Simulation summary

When the Pb_Sn defect in ordered Sn0.5Si0.5C in I-42d (1 in 8) is calculated with AM05 (remark: doubtful: it includes the strain energy of another functional's geometry), the energy of substitution is 1.5 eV.
When a freestanding sheet of BiSbTe3 in R3m (2 layers) is calculated with PBE+D3, the calculated electronic band gap is 0.5 eV.
We ran PET-OMat-S (machine-learned potential) on the V_As^× defect in ZB AsIn (32-atom cell, As-rich) and found that its formation enthalpy is 2.2 eV.
We ran PET-MAD-S 1.6 (machine-learned potential) on a (100) slab of ordered Cd0.2Zn0.8Se in I-4m2 (8.2 Å film) and found that its surface formation energy is 0.4 J m⁻².